Computed values

Calculations on trigonal Ag₆Se₅Te (space group P3m1, trigonal) (uniaxial strain ∥ [0001]: -1.5%) with GGA-PBEsol yield an a-axis lattice constant of 4.316 Å, a length of lattice vector c of 18.40 Å, a ρ of 6.541 g cm⁻³, a nearest-neighbor distance averaged over all atoms of 2.531 Å, a minimum first-shell distance around Ag of 2.546 Å and a maximum distance from Ag to its first-shell neighbors of 2.696 Å.
With GGA-PBE, we obtain for Co2GaSn (space group P4/mmm) (at 6 GPa) an a-axis lattice constant of 2.995 Å, a length of lattice vector c of 5.963 Å, a ρ of 9.507 g cm⁻³, a nearest-neighbor distance averaged over all atoms of 2.561 Å, a minimum first-shell distance around Sn of 2.653 Å and a maximum distance from Sn to its first-shell neighbors of 2.995 Å.
In experiments on unstrained SrGa2 (AlB2 type, P6/mmm), a = 4.344, c = 4.732 Å. Calculations on SrGa2 (space group P6/mmm) (+0.8% uniaxial strain along [1-100]) with GGA-PBEsol yield an a-axis lattice constant of 4.340 Å, a length of lattice vector c of 4.702 Å, a ρ of 4.941 g cm⁻³, a nearest-neighbor distance averaged over all atoms of 2.806 Å, a minimum first-shell distance around Ga of 2.497 Å and a maximum distance from Ga to its first-shell neighbors of 2.505 Å.
With GGA-PBEsol, we obtain for tetragonal BaHf₂O₆Pb (space group P4/mmm, tetragonal) (at 2.5 GPa) an a-axis lattice constant of 4.120 Å, a length of lattice vector c of 8.235 Å, a ρ of 9.475 g cm⁻³, a nearest-neighbor distance averaged over all atoms of 2.226 Å, a minimum first-shell distance around Pb of 2.909 Å and a maximum distance from Pb to its first-shell neighbors of 2.913 Å.
With GGA-PBEsol, we obtain for orthorhombic Co₃Mn₂Ni₃ (space group Pmm2, orthorhombic) an a-axis lattice constant of 3.460 Å, a b lattice parameter of 4.902 Å, a length of lattice vector c of 4.907 Å, a ρ of 9.234 g cm⁻³ and a nearest-neighbor distance averaged over all atoms of 2.424 Å.
With GGA-PBE, we obtain for monoclinic NbO₅Ta (space group P2₁/m, monoclinic) (-1.5% (001) biaxial strain) an a-axis lattice constant of 3.813 Å, a b lattice parameter of 7.637 Å, a length of lattice vector c of 6.832 Å, a ρ of 6.072 g cm⁻³, a nearest-neighbor distance averaged over all atoms of 1.915 Å and a minimum first-shell distance around Nb of 1.893 Å.
When GeO2 (P41212) is measured, a = 4.99, c = 7.06 Å (α-cristobalite type). When GeO2 (α, tetragonal, P42/mnm) is measured, the density is 6.239 g/cm³ (293 K). With GGA-PBEsol, we obtain for α-cristobalite germanium(IV) oxide an a-axis lattice constant of 4.980 Å, a length of lattice vector c of 7.185 Å, a ρ of 3.900 g cm⁻³, a nearest-neighbor distance averaged over all atoms of 1.753 Å, a minimum first-shell distance around Ge of 1.753 Å and a maximum distance from Ge to its first-shell neighbors of 1.756 Å.
With GGA-PBE, we obtain for orthorhombic O₅TiW (space group Amm2, orthorhombic) (uniaxial strain ∥ [001]: +4.5%) an a-axis lattice constant of 3.770 Å, a b lattice parameter of 3.745 Å, a length of lattice vector c of 13.42 Å, a ρ of 5.463 g cm⁻³, a nearest-neighbor distance averaged over all atoms of 1.882 Å and a minimum first-shell distance around O of 1.797 Å.
With GGA-PBEsol, we obtain for a sheet of SnSe an a-axis lattice constant of 4.225 Å, a b lattice parameter of 4.227 Å, a nearest-neighbor distance averaged over all atoms of 2.691 Å and an out-of-plane distance between the outermost atoms of 2.706 Å.
Calculations on tetragonal CoGa₅Ti (space group P4/mmm, tetragonal) (uniaxial strain ∥ [001]: +1%) with GGA-PBE yield an a-axis lattice constant of 4.066 Å, a length of lattice vector c of 6.569 Å, a ρ of 6.962 g cm⁻³, a nearest-neighbor distance averaged over all atoms of 2.542 Å, a minimum first-shell distance around Ga of 2.431 Å and a maximum distance from Ga to its first-shell neighbors of 2.875 Å.
Experiment gives unstrained SiO2 (β-quartz, P6222) a = 5.01, c = 5.47 Å (high-temperature phase) and a density of 2.533 g/cm³. With r²SCAN, we obtain for high quartz (silicon(IV) oxide) (uniaxial strain ∥ [1-100]: +0.5%) an a-axis lattice constant of 5.080 Å, a length of lattice vector c of 5.530 Å, a ρ of 2.429 g cm⁻³, a nearest-neighbor distance averaged over all atoms of 1.609 Å, a minimum first-shell distance around O of 1.609 Å and a maximum distance from O to its first-shell neighbors of 1.610 Å.
Calculations on orthorhombic CoFeMnPt (space group Pmmm, orthorhombic) (-1% (100) biaxial strain) with GGA-PBEsol yield an a-axis lattice constant of 3.617 Å, a b lattice parameter of 3.624 Å, a length of lattice vector c of 7.246 Å, a ρ of 12.76 g cm⁻³, a nearest-neighbor distance averaged over all atoms of 2.560 Å and a minimum first-shell distance around Mn of 2.559 Å.
Calculations on Ti8V2CuSn6 (space group P-31m) with GGA-PBE yield an a-axis lattice constant of 8.094 Å and a length of lattice vector c of 5.465 Å.
With GGA-PBE, we obtain for Cd3F2Br4 (space group I4/mmm) (at 4.5 GPa) an a-axis lattice constant of 7.718 Å, a length of lattice vector c of 8.401 Å, a ρ of 4.612 g cm⁻³, a nearest-neighbor distance averaged over all atoms of 2.418 Å, a minimum first-shell distance around Cd of 2.100 Å and a maximum distance from Cd to its first-shell neighbors of 2.672 Å.
Calculations on tetragonal Fe₂LiNaP₂ (space group P4mm, tetragonal) (-0.5% (001) biaxial strain) with GGA-PBEsol yield an a-axis lattice constant of 3.683 Å, a length of lattice vector c of 6.484 Å, a ρ of 3.843 g cm⁻³, a nearest-neighbor distance averaged over all atoms of 2.387 Å, a minimum first-shell distance around Na of 2.880 Å and a maximum distance from Na to its first-shell neighbors of 3.683 Å.
Calculations on orthorhombic HfSi₄Ti (space group Amm2, orthorhombic) with GGA-PBEsol yield an a-axis lattice constant of 3.598 Å, a b lattice parameter of 3.585 Å, a length of lattice vector c of 13.88 Å, a ρ of 6.284 g cm⁻³ and a nearest-neighbor distance averaged over all atoms of 2.521 Å.
Calculations on BaCaF2Cl2 (space group P4mm) (-0.8% uniaxial strain along [001]) with LDA yield an a-axis lattice constant of 4.051 Å, a length of lattice vector c of 6.832 Å, a ρ of 4.241 g cm⁻³, a nearest-neighbor distance averaged over all atoms of 2.586 Å, a minimum first-shell distance around F of 2.352 Å and a maximum distance from F to its first-shell neighbors of 2.992 Å.
With GGA-PBE, we obtain for cubic Co₇Ge₆Hf₄ (space group Im-3m, cubic) an a-axis lattice constant of 7.839 Å, a ρ of 10.77 g cm⁻³ and a nearest-neighbor distance averaged over all atoms of 2.511 Å.
With r²SCAN, we obtain for GeSi7C8 (space group P3m1) an a-axis lattice constant of 3.095 Å, a length of lattice vector c of 20.29 Å, a ρ of 3.604 g cm⁻³ and a nearest-neighbor distance averaged over all atoms of 1.891 Å.
With GGA-PBEsol, we obtain for WNi (space group P4/mmm) (-1.2% biaxial strain in the (001) plane) an a-axis lattice constant of 2.620 Å, a length of lattice vector c of 3.747 Å, a ρ of 15.66 g cm⁻³, a nearest-neighbor distance averaged over all atoms of 2.620 Å, a minimum first-shell distance around W of 2.620 Å and a maximum distance from W to its first-shell neighbors of 2.635 Å.
Calculations on Sr2CdWS6 (space group I4/m) with GGA-PBEsol yield an a-axis lattice constant of 6.590 Å, a length of lattice vector c of 10.27 Å, a ρ of 4.942 g cm⁻³ and a nearest-neighbor distance averaged over all atoms of 2.516 Å.
With GGA-PBEsol, we obtain for tetragonal NbO₄Ti (space group P-4m2, tetragonal) (at 3 GPa) an a-axis lattice constant of 3.436 Å, a length of lattice vector c of 5.024 Å, a ρ of 5.734 g cm⁻³, a nearest-neighbor distance averaged over all atoms of 1.959 Å, a minimum first-shell distance around Ti of 1.958 Å and a maximum distance from Ti to its first-shell neighbors of 1.958 Å.
With GGA-PBE, we obtain for hexagonal BiMn₆Sn (space group P-6m2, hexagonal) (-1% (11-20) biaxial strain) an a-axis lattice constant of 5.506 Å, a length of lattice vector c of 4.290 Å, a ρ of 9.603 g cm⁻³, a nearest-neighbor distance averaged over all atoms of 2.522 Å, a minimum first-shell distance around Sn of 2.762 Å and a maximum distance from Sn to its first-shell neighbors of 2.797 Å.
Calculations on LuVCd (space group Fmm2) with GGA-PBEsol yield an a-axis lattice constant of 4.859 Å, a b lattice parameter of 4.875 Å, a length of lattice vector c of 10.31 Å, a ρ of 9.201 g cm⁻³ and a nearest-neighbor distance averaged over all atoms of 2.890 Å.